Calculations on a Co_Fe center in FeIr2Pt (space group I-4m2) (1 in 8) with PBEsol+DMFT yield a long-time d-shell moment in the paramagnet (maximum over sites) of 2.177 μ_B and a largest unscreened (instantaneous) d-shell local moment of 2.586 μ_B.
Calculations on a neutral Ag_Pd center in Pd2AgSe4 (space group Fd-3m) (56-atom cell) with HSE03 yield an electronic DOS in a window of about ±0.4 eV centered on the Fermi energy of 0.418 states/eV per atom.
Calculations on a (110) slab of Hf3ZrFe4 (space group P4/mmm) (4.4 Å film) with HSE06 (remark: doubtful: it includes the strain energy of another functional's geometry) yield a surface formation energy of 1.6 J/m2.
With SevenNet-l3i5 (machine-learned potential), we obtain for a neutral V_Zn center (next to 4 Zn and 4 Zr) in ZrAuZn2 (space group F-43m) (32-atom cell, from the pure elements) a formation energy E_f of -0.3 eV.
Calculations on a Ti_Zr center (site 2 of 2) in Zr2Ta2WC5 (space group Cm) (1 in 6) with HSE06 yield a substitution energy of 0.2 eV.
With HSE06, we obtain for a (10-11) slab of Tl2CrF6 (space group P-3m1) (10.4 Å film) a calculated E_gap of 2.2 eV.
With r²SCAN+SOC, we obtain for a (010) slab of IrPdSi2 (space group Pmc21) (12.1 Å film) (remark: doubtful) a WF of 4.3 eV.
With PBEsol, we obtain for KGaH2 (space group Cmcm) a minimum optical phonon frequency ω_min at the Γ point (imaginary modes negative) of 83.17 cm⁻¹.
With r2SCAN, we obtain for a Lu_Cd center in zinc-blende cadmium(II) sulfide (1 in 16) (remark: doubtful) a substitution energy of -1.9 eV.
Calculations on IrCo9 (space group P-6m2) with r2SCAN yield an electronic DOS in a window of about ±0.4 eV centered on the Fermi energy of 0.856 states/eV per atom, a spin polarisation in the vicinity of the Fermi level of -57.74 % and a maximum spin magnetic moment on a single atom of 1.965 μ_B.
Calculations on MgZnAl (space group P31m) with optB88-vdW yield an electronic DOS in a window of about ±0.4 eV centered on the Fermi energy of 0.329 states/eV per atom.
With r2SCAN, we obtain for Ba4LiCu2AgAs4 (space group Cm) a directional harmonic mean hole mass ⟨1/mh*⟩⁻¹ of 0.380 m0 and a formation energy referenced to the Amm2 phases of Ba2LiCuAs2 and Ba2CuAgAs2 of -7.601 meV per atom.
Calculations on Te substituting for Cl (site 2 of 3) in TcCl3 (space group R-3m) (1 in 18) with optB86b-vdW (remark: doubtful) yield a calculated largest eigenvalue gap in the neighborhood of the Fermi level of 0.307 eV.
With r2SCAN, we obtain for Sc3Ni2Ga (space group P4/mmm) an electronic DOS in a window of about ±0.4 eV centered on the Fermi energy of 0.617 states/eV per atom.
With r2SCAN, we obtain for a neutral Cu_i center in La4Pt3Cu (space group Pmm2) (32-atom cell, from the pure elements) a formation energy E_f of 0.8 eV.
With TPSS, we obtain for Hf3MoC3N (space group Amm2) an electronic DOS in a window of about ±0.4 eV centered on the Fermi energy of 0.326 states/eV per atom.